{"formula": "Ca2Pt4Ga3Sb", "sg": "P-4m2, no. 115", "xc": "r2SCAN", "remark": "elastically unstable", "crystal density [g/cm^3]": 10.1}
{"formula": "gamma-Ga", "sg": "Cmcm", "observed": "Ga (face-centred orthorhombic, Cmce): density 5.91 g/cm³ (293 K)", "xc": "r2SCAN", "crystal density [g/cm^3]": 6.34}
{"formula": "La5Y6Sc", "sg": "C2/m", "xc": "r2SCAN", "crystal density [g/cm^3]": 5.07}
{"formula": "FeZrF6", "sg": "Immm", "xc": "r2SCAN+U", "crystal density [g/cm^3]": 3.20}
{"formula": "Fe2VSe4", "sg": "Cm, no. 8", "xc": "r2SCAN+rVV10", "crystal density [g/cm^3]": 5.38}
{"formula": "Pt3Si4", "sg": "C2/m", "xc": "r2SCAN", "crystal density [g/cm^3]": 10.4}
{"formula": "CaCrSi2O6", "sg": "C2/c, no. 15", "xc": "r2SCAN+U", "remark": "elastically unstable", "crystal density [g/cm^3]": 3.51}
{"formula": "NiCu", "sg": "Fd-3m", "xc": "r2SCAN", "remark": "elastically unstable", "crystal density [g/cm^3]": 9.26}